LuBiO4 [C2/c, monoclinic], V_Lu^{0} center, 24 atoms per supercell, pure elements as reference / SCAN+rVV10 (remark: doubtful: it includes the strain energy of another functional's geometry) / E_f: 15.24 eV
Sc2IrNi3 [R-3m], neutral Ni vacancy, 24-atom cell, from the pure elements / r2SCAN+rVV10 / E_f: 2.12 eV
Zr3Pd4Sb4 [I-42m, tetragonal], V_Zr^{0} center (site 1 of 2), 33 atoms per supercell, pure elements as reference / HSE (remark: doubtful: it includes the strain energy of another functional's geometry) / E_f: 4.67 eV
HfPt3S3Se5 [Cm, monoclinic], V_Se^{0} center (site 2 of 5), 24 atoms per supercell, pure elements as reference / HSE06+D3(BJ) (remark: doubtful: it includes the strain energy of another functional's geometry) / E_f: 2.26 eV
Y5Si3 [I4/mcm, tetragonal], N_i^{0} center, 32-atom host supercell, Y-rich regime / PET-OMat-S (machine-learned potential) / E_f: -2.75 eV
CaCu6O8 [Fm-3m, cubic], H_i^{0} center, 30 atoms per supercell, pure elements as reference / r2SCAN+D4 / E_f: -0.81 eV
Zr10Ga3Sb3 [P-62m, hexagonal], V_Zr^{0} center (8-fold site), 32 atoms per supercell, pure elements as reference / mBEEF (remark: doubtful: it includes the strain energy of another functional's geometry) / E_f: 2.45 eV
In5AlAs6 [P31m, trigonal], V_As^{0} center (site 1 of 3), 36 atoms per supercell, pure elements as reference / r²SCAN (remark: doubtful) / E_f: 3.09 eV
NaTaN2 [I-42d, tetragonal], Ta_i^{0} center, 32 atoms per supercell, pure elements as reference / optB86b-vdW (remark: doubtful: it includes the strain energy of another functional's geometry) / E_f: 3.73 eV
Cu3Zn [C2/m, monoclinic], Cu_Zn^{0} center, 32-atom host supercell, Zn-rich regime / PET-MAD-S 1.6 (machine-learned potential) / E_f: 0.51 eV
Hf4C3Ge [P63/mmc, hexagonal], V_Hf^{0} center (3-fold site), 48 atoms per supercell, pure elements as reference / MACE-MPA-0 (machine-learned potential) / E_f: 4.86 eV
BaScIrO6 [P312, trigonal], V_O^{0} center, 27 atoms per supercell, pure elements as reference / LDA (remark: doubtful: it includes the strain energy of another functional's geometry) / E_f: 2.00 eV
W4C3 [I4/mmm], neutral W vacancy (4-fold site), 35-atom cell, C-rich / HSE (remark: doubtful: it includes the strain energy of another functional's geometry) / E_f: 1.49 eV
ScHf3Ir12 [P4/mmm, tetragonal], V_Hf^{0} center (site 2 of 2), 32 atoms per supercell, pure elements as reference / GGA-PBEsol / E_f: 6.03 eV
TiRh2Sn [I4/mmm], neutral Sn vacancy, 32-atom cell, from the pure elements / GGA-PBEsol / E_f: 2.66 eV
IrPt3Ge4 [Pm, monoclinic], V_Ge^{0} center (next to 1 Ir and 5 Pt), 32 atoms per supercell, pure elements as reference / r²SCAN / E_f: 1.72 eV
TiTa6W5 [Immm, orthorhombic], Ti_W^{0} center (site 1 of 3), 24 atoms per supercell, pure elements as reference / optB86b-vdW (remark: doubtful: it includes the strain energy of another functional's geometry) / E_f: 0.33 eV
Mg3Ir2RhSn3 [P-62m], neutral Sn vacancy, 27-atom cell, from the pure elements / HSE (remark: doubtful: it includes the strain energy of another functional's geometry) / E_f: 2.25 eV
SrLa2ZrO6 [R3, rhombohedral], Sr_La^{0} center (site 1 of 2), 70 atoms per supercell, pure elements as reference / r2SCAN+D3(BJ) (remark: doubtful: it includes the strain energy of another functional's geometry) / E_f: 4.04 eV
LaPd8Cu4 [C2/m, monoclinic], Pd_i^{0} center, 26 atoms per supercell, pure elements as reference / rev-vdW-DF2 (remark: doubtful: it includes the strain energy of another functional's geometry) / E_f: 2.64 eV
In3GaAl2N6 [R3, rhombohedral], V_In^{0} center, 24 atoms per supercell, pure elements as reference / LDA (remark: doubtful: it includes the strain energy of another functional's geometry) / E_f: 6.49 eV
CdZnGeO4 [Cmcm], neutral Zn-on-Cd antisite, 28-atom cell, from the pure elements / HSE / E_f: -0.19 eV
MgLa2Zn3In4 [P-4m2, tetragonal], In_Zn^{0} center (4-fold site), 30 atoms per supercell, pure elements as reference / PET-OMat-S (machine-learned potential) / E_f: -0.16 eV
SrPtPoO6 [P312, trigonal], V_O^{0} center, 27 atoms per supercell, pure elements as reference / HSE (remark: doubtful: the cell isn't fully relaxed) / E_f: 2.11 eV